Simulation summary

AgZnPS4 (space group Pna2_1, #33), V_S center, Wyckoff position 4a (0.17, 0.95, 0.85)
functional: DD-RSH-CAM
remark: further charges may be stable
(1+/2+) CTL above the VBM: 0.96 eV
(1+/2+) CTL below the CBM: 2.96 eV
(0/1+) CTL above the VBM: 1.17 eV
(0/1+) CTL below the CBM: 2.75 eV

rutile tin(IV) oxide, P_O center
functional: hybrid DFT (HSE06)
remark: further charges may be stable
(1+/3+) CTL above the VBM: 2.25 eV
(1+/3+) CTL below the CBM: 0.59 eV
(0/1+) CTL below the CBM: 0.03 eV

β-trisilicon tetranitride, nearest-neighbor Mg_Si–Ge_Si pair
functional: PBE0
remark: the host may rearrange around Ge_Si–Mg_Si(+1)
(0/1+) CTL above the VBM: 0.40 eV

wurtzite-derived Mg2PN3, O_N center, 8b site (0.14, 0.2, 0.55)
functional: r²SCAN with HSE06 band edges
(1−/1+) CTL above the VBM: 3.40 eV
(1−/1+) CTL below the CBM: 1.66 eV

B3 magnesium telluride, O_Te center
functional: DD-RSH-CAM
(0/1+) CTL above the VBM: 0.25 eV
(0/1+) CTL below the CBM: 3.78 eV
(1−/0) CTL above the VBM: 3.19 eV
(1−/0) CTL below the CBM: 0.85 eV
(2−/1−) CTL above the VBM: 3.74 eV
(2−/1−) CTL below the CBM: 0.30 eV

BeSnAsP (space group I212121), Al on Sn's site
functional: r²SCAN with HSE06 band edges
(1−/0) CTL above the VBM: 0.03 eV
(1−/0) CTL below the CBM: 1.35 eV

ZnO (zinc monoxide), nearest-neighbor Sn_Zn–Sn_Zn pair
functional: hybrid DFT (HSE06)
remark: Sn_Zn–Sn_Zn(+4) may not be converged
(2+/4+) CTL above the VBM: 1.51 eV
(2+/4+) CTL below the CBM: 1.02 eV

Ba2LaTaO6 (space group C2/m, #12), Cr_Ta center
functional: r²SCAN with HSE06 band edges
(0/1+) CTL above the VBM: 1.50 eV
(0/1+) CTL below the CBM: 3.59 eV
(1−/0) CTL above the VBM: 2.03 eV
(1−/0) CTL below the CBM: 3.07 eV
(2−/1−) CTL above the VBM: 2.72 eV
(2−/1−) CTL below the CBM: 2.38 eV

monoclinic zirconium(IV) oxide, nearest-neighbor O_i–Nb_Zr pair
functional: PBE0
(2−/1−) CTL above the VBM: 4.59 eV

layered perovskite lanthanum dititanate (space group P2_1, #4), Ti_La center, Wyckoff position 2a (0.35, 0.54, 0.89)
functional: r²SCAN with HSE06 band edges
remark: further charges may be stable
(0/1+) CTL above the VBM: 3.49 eV
(0/1+) CTL below the CBM: 1.00 eV

InGaZnO4 (indium gallium zinc oxide) (space group P2/m, #10), nearest-neighbor F_i–Al_Ga pair, ordered alloy structure
functional: DFT (r2SCAN)
remark: Al_Ga–F_i(+1) can rearrange into a lower defect; Al_Ga–F_i can rearrange into a lower defect
(1+/2+) CTL above the VBM: -0.44 eV
(0/1+) CTL above the VBM: -0.16 eV

1T-zirconium disulphide, N_S center
functional: r²SCAN+rVV10 with HSE06 band edges
(1−/0) CTL above the VBM: 0.02 eV
(1−/0) CTL below the CBM: 1.65 eV

YAlTeO6 (space group P-31c, #163), N_O center
functional: DD-RSH-CAM
(2+/3+) CTL above the VBM: 1.89 eV
(2+/3+) CTL below the CBM: 5.63 eV
(1−/0) CTL above the VBM: 4.47 eV
(1−/0) CTL below the CBM: 3.04 eV

ZnAl2GeN4 (space group I-42m, #121), Ga_Ge center
functional: r²SCAN with HSE06 band edges
remark: further charges may be stable
(1−/0) CTL above the VBM: 0.90 eV
(1−/0) CTL below the CBM: 3.33 eV

CsKZrS3 (space group C2/c, #15), H_i center
functional: hybrid DFT (HSE06)
(1−/1+) CTL above the VBM: 2.08 eV
(1−/1+) CTL below the CBM: 0.92 eV

P2N6H10S (space group P2_1/c, #14), Si_N center, Wyckoff position 4e at (0.01, 0.56, 0.24)
functional: hybrid DFT (HSE06)
(1−/1+) CTL above the VBM: 2.88 eV
(1−/1+) CTL below the CBM: 2.77 eV